YAlSn (Cmcm) was studied in r2SCAN meta-GGA, where its bulk modulus B equals 72 GPa.
Within r2SCAN meta-GGA, AlPd₆Sr₂As (R-3m) is found to have a bulk modulus B of 90 GPa.
Within r2SCAN meta-GGA, Sn₄PtIr₃Mg₂ (P-4m2) is found to have a bulk modulus B of 121 GPa.
La14YZr (P4/mmm) was studied in r2SCAN meta-GGA, where its bulk modulus B equals 25 GPa.
Within r2SCAN meta-GGA, Y4Pd3Al (Pmm2) is found to have a bulk modulus B of 80 GPa.
AuGaCr4S8 (F-43m) was studied in r2SCAN meta-GGA, where its bulk modulus B equals 96 GPa.
Ti₂Se (Pnnm) was studied in r2SCAN meta-GGA, where its bulk modulus B equals 133 GPa.
Within r2SCAN meta-GGA, IrCoMn₆ (Cmmm) is found to have a bulk modulus B of 97 GPa.
Nb₂Ti₃Cr₃O₁₆ (P1) was studied in r2SCAN+U, where its bulk modulus B equals 121 GPa.
Mg(NH₃)₂Cl₂ (magnesium chloride diammoniate) (Imma) was studied in r2SCAN+rVV10, where its bulk modulus B equals 25 GPa.
Within r2SCAN meta-GGA, CsXeF₇ (cesium heptafluoroxenate) (P2₁3) is found to have a bulk modulus B of 16 GPa.
RuY₂Ge (Amm2) was studied in r2SCAN meta-GGA, where its bulk modulus B equals 90 GPa.
Sr2Zn3O5 (Immm) was studied in r2SCAN meta-GGA, where its bulk modulus B equals 124 GPa.
Within r2SCAN meta-GGA, GaPtBa₂ (P2₁/m) is found to have a bulk modulus B of 32 GPa.
Within r2SCAN+rVV10, ZrTe₃ (zirconium tritelluride) (P2₁/m) is found to have a bulk modulus B of 33 GPa.
Al₈Ir₂Ge (C2/m) was studied in r2SCAN meta-GGA, where its bulk modulus B equals 135 GPa.
Fe₃NbV₂P₆O₂₄ (R3) was studied in r2SCAN+U, where its bulk modulus B equals 138 GPa.
Ta₂ZrB₆ (P6/mmm) was studied in r2SCAN meta-GGA, where its bulk modulus B equals 291 GPa.
Within r2SCAN meta-GGA, orthorhombic NaTaO3 (Pnma) is found to have a bulk modulus B of 134 GPa.
KLiPO₃F·H₂O (P2₁/c) was studied in r2SCAN meta-GGA, where its bulk modulus B equals 34 GPa.
Within r2SCAN+rVV10, Hf3TiTe8 (R-3m) is found to have a bulk modulus B of 27 GPa.
Ba2PtSe (R-3m) was studied in r2SCAN+rVV10, where its bulk modulus B equals 41 GPa.
antiperovskite Sr3SbN (Pm-3m) was studied in r2SCAN+rVV10, where its bulk modulus B equals 52 GPa.
Mg₄Sc (I4/mmm) was studied in r2SCAN meta-GGA, where its bulk modulus B equals 43 GPa.
L12-ordered IrMn₃ was studied in r2SCAN meta-GGA, where its bulk modulus B equals 144 GPa.
In experiments on BaMgF4 (Cmc21), the bulk modulus is 60.65 GPa (orthorhombic, 293 K, adiabatic, Hill average of single-crystal constants, ultrasonic pulse). BaMgF₄ (barium magnesium fluoride) (Cmc2₁) was studied in r2SCAN meta-GGA, where its bulk modulus B equals 61 GPa.
Within r2SCAN meta-GGA, Sn₃La₇N₂ (Cmmm) is found to have a bulk modulus B of 60 GPa.
Experimentally, MoSi2 (tetragonal, I4/mmm) has a bulk modulus of 193.5 GPa (sample density 6.041 g/cm3, about 97% dense). Within r2SCAN meta-GGA, β-MoSi2 (P6222) is found to have a bulk modulus B of 222 GPa.
Within r2SCAN meta-GGA, Pd₆MnZr (P4/mmm) is found to have a bulk modulus B of 169 GPa.
BiPd₄BaAs₂ (P4/mmm) was studied in r2SCAN meta-GGA, where its bulk modulus B equals 73 GPa.
Ga₂In₃ (P4/mbm) was studied in r2SCAN meta-GGA, where its bulk modulus B equals 46 GPa.
Within r2SCAN meta-GGA, Pt₆CrTa (P4/mmm) is found to have a bulk modulus B of 252 GPa.